DFT results

| crystal | symmetry | case | theory | remark | result |
|---|---|---|---|---|---|
| FeNiTi2O6 | R3 | - | DFT (r2SCAN) | doubtful: two programs disagree under PBEsol | k at 193 nm 1.460 |
| ZrTaNbN | No. 99 | - | DFT (PBEsol) | - | density of electronic states g(E) within roughly 0.4 eV on either side of the Fermi level 0.690 states/eV per atom |
| BaMg3Ga2 | No. 12 | (100) surface, 7.7 Å slab | hybrid DFT (HSE06) | doubtful: it includes the strain energy of another functional's geometry | surface energy σ 0.67 J/m2 |
| Pt3Al2 | P63/mmc | (0001) surface, 6.5 Å film | SOGGA | doubtful | electron work function 4.85 eV |
| La2RhCo3As4 | No. 115 | - | DFT (PBEsol) | - | C13 109.2 GPa; C33 234.9 GPa; C44 87.39 GPa; polycrystalline Poisson's ratio ν (Hill average) 0.291 |
| ordered ZrTe0.5Se1.5 | No. 8 | - | DFT (PBEsol) | - | ΔE_f -1.15 eV/atom |
| Ag2HgSe2 | No. 12 | neutral F(i) center, 35-atom cell, chemical potentials of the pure elements | DFT (r2SCAN) | - | ΔE_f -1.77 eV |
| Y4CoAg | No. 15 | - | vdW-DF-C09 | doubtful: it includes the strain energy of another functional's geometry | ΔE_f -0.18 eV/atom |